Computed values

According to r²SCAN, GaAlP2 [Pna21] has a shear modulus of 53 GPa and a Young's modulus of 133 GPa.
At the r2SCAN+U level, RaCu2O4 [Fmmm] shows a shear modulus of 27 GPa and a Young's modulus of 70 GPa.
At the r²SCAN level, ordered Ba0.5Ca0.5LaOF3 [No. 51] shows a shear modulus of 40 GPa and a Young's modulus of 105 GPa.
At the r²SCAN level, Ag2AuGe2Si3P6 [No. 121] shows a shear modulus of 46 GPa and a Young's modulus of 116 GPa.
At the GGA-PBEsol level, InTa3Se2 [No. 123] shows a shear modulus of 38 GPa and a Young's modulus of 98 GPa.
At the r²SCAN level, BaCeP2 [R-3m] shows a shear modulus of 34 GPa and a Young's modulus of 86 GPa.
According to r²SCAN, Ca3OsN3 [No. 63] has a shear modulus of 60 GPa and a Young's modulus of 149 GPa.
According to r²SCAN, CsPaO3 [No. 221] has a shear modulus of 73 GPa and a Young's modulus of 187 GPa.
According to r2SCAN+rVV10, orthorhombic PdS2 has a shear modulus of 27 GPa and a Young's modulus of 69 GPa.
At the r²SCAN level, ordered CaIn1.2Al1.8 [No. 166] shows a shear modulus of 38 GPa and a Young's modulus of 89 GPa.
According to r2SCAN+rVV10, Ta3Si2 [No. 127] has a shear modulus of 133 GPa and a Young's modulus of 334 GPa.
According to r²SCAN, Ti2GaGe3 [C2] has a shear modulus of 82 GPa and a Young's modulus of 199 GPa.